Calculations on the (1 0 1) surface of Ti5AlPb2 (#140) (4.6 Å film) with HISS yield an E_vac − EF of 4.02 eV.
With DFT-r2SCAN, we obtain for the (1 0 0) surface of CuClI (#2) (12.0 Å film) an E_vac − EF of 6.31 eV.
Calculations on the (1 0 0) surface of CrFe2Rh (#139) (3.6 Å film) with DFT-PBEsol yield an E_vac − EF of 4.66 eV.
Calculations on the (101) surface of PtPd2Al (I4/mcm) (8.9 Å film) with mBEEF yield an E_vac − EF of 5.01 eV.
With mBEEF, we obtain for the (11-20) surface of SrIrZnSn (#160) (8.8 Å film) an E_vac − EF of 3.86 eV.
Calculations on the (1 0 0) surface of CaLa2Ni2 (#65) (8.3 Å film) with r2SCAN+rVV10 yield an E_vac − EF of 2.42 eV.
With DFT-PBEsol, we obtain for the (1 1 0) surface of Sc5IrZn4 (#123) (9.3 Å film) an E_vac − EF of 3.81 eV.
With optB86b-vdW, we obtain for the (1 1 0) surface of IrSnSe (#14) (8.6 Å film) an E_vac − EF of 5.23 eV.
Calculations on the (10-10) surface of Ti3TaNb2Ru6 (#164) (11.4 Å film) with DFT-r2SCAN yield an E_vac − EF of 3.84 eV.
With DFT-PBEsol, we obtain for the (110) surface of CuZnBi (F-43m) (8.7 Å film) an E_vac − EF of 3.81 eV.
With DFT-HSE06, we obtain for the (0 1 0) surface of ordered Ge2.5Si1.5C (#44) (7.3 Å film) (remark: doubtful) an E_vac − EF of 4.64 eV.
Calculations on the (0 1 0) surface of WRhPt (#44) (9.7 Å film) with HSE12s yield an E_vac − EF of 4.84 eV.
With DFT (LDA), we obtain for the (110) surface of BaYIn2 (P4/mmm) (5.5 Å film) an E_vac − EF of 3.17 eV.
With DFT-HSE06, we obtain for a (11-20)-oriented film of Mg2LaZn2Sn2 (about 9 Å thick (on the ordered crystal's own axes), with Li for the outermost Mg) an E_vac − EF of 3.72 eV.
With DFT-HSE06, we obtain for the (0001) surface of TaRh3 (#166) (11.0 Å film) an E_vac − EF of 4.66 eV.
Calculations on the (11-20) surface of HfPd4Al3 (R-3m) (11.0 Å film) with DFT-PBEsol yield an E_vac − EF of 4.48 eV.